compound & space group & system & theory & remark & energy relative to the ferromagnetic start [meV per Co atom] \\
\hline
Co$_{3}$Pd & Imm2 & nonmagnetic calculation & LAK & doubtful: it includes the strain energy of another functional's geometry & 1070 \\
SrZrCo$_{4}$As$_{4}$ & C2/m & AFM, alternating (110) planes & DFT (PBE) & doubtful: it includes the strain energy of another functional's geometry & 67.35 \\
fcc cobalt metal & - & nonmagnetic calculation & DFT (PBEsol) & doubtful & 175.8 \\
Co3ZnN & Pm-3m & no spin & revPBE & doubtful: it includes the strain energy of another functional's geometry & 59.17 \\